BeCu2GeS4 (C2) by PBEsol+U (remark: doubtful) -> electron effective mass m* 0.39 m₀
CdSnZn2Te4 (I-4) by DFT-r2SCAN -> electron effective mass m* 0.23 m₀
BaPdO3 (P63mc) by TPSS -> electron effective mass m* 1.53 m₀
Ge3S2I2 (C2/m) by DFT (LDA) -> electron effective mass m* 0.19 m₀
Li6Be3SiGe2 (Imm2) by DFT-r2SCAN (remark: doubtful) -> electron effective mass m* 0.41 m₀
ThNAt (P4/nmm), 2D form, 1-layer by HSE06+D3(BJ) -> electron effective mass m* 0.47 m₀
Cs3H2F (I4/mmm) by DFT-PBEsol -> electron effective mass m* 0.52 m₀
Ca2PbI6 (P-31m), 2D form, 3L by DFT (LDA) (remark: doubtful) -> electron effective mass m* 0.79 m₀
Na2LiNb3Rh3In3 (Imm2) by DFT-PBEsol (remark: doubtful) -> electron effective mass m* 0.21 m₀
Mg2Cd2TeSe3 (C2) by DFT-r2SCAN -> electron effective mass m* 0.17 m₀
MgLi2SiSTe3 (Cm) by DFT (LDA) -> electron effective mass m* 0.35 m₀
ordered MoSe0.5Te1.5 (C2/m) by r²SCAN+rVV10 (remark: doubtful) -> electron effective mass m* 0.58 m₀
Na2AgAsS4 (Pmn21) by DFT (LDA) -> electron effective mass m* 0.29 m₀
CdHgMg2SSe3 (Cm) by DFT-PBEsol -> electron effective mass m* 0.10 m₀
AsP5 (Cm) by sX-LDA (remark: doubtful) -> electron effective mass m* 0.25 m₀
NaLiSeO4 (I-4) by DFT-PBEsol -> electron effective mass m* 0.68 m₀
BiRhBr6 (C2), 2D form, 2L by r²SCAN+D3(BJ) -> electron effective mass m* 3.14 m₀
InGaAl3Sb5 (R3m) by DFT-r2SCAN -> electron effective mass m* 0.07 m₀
AlGeP (P3m1) by DFT-HSE06 -> electron effective mass m* 0.34 m₀
In2SiS3 (P-1), 2D form, 2L by HISS -> electron effective mass m* 0.82 m₀
ScSbS3 (P21/m), sheet, 1 layer by rev-vdW-DF2 -> electron effective mass m* 0.66 m₀
Y2CI2 (R-3m) by DFT (LDA) -> electron effective mass m* 0.41 m₀
K2HfHF5 (Amm2) by TASK (remark: doubtful) -> electron effective mass m* 2.70 m₀
RbNa2TaSe4 (I-42m) by DFT-r2SCAN -> electron effective mass m* 1.04 m₀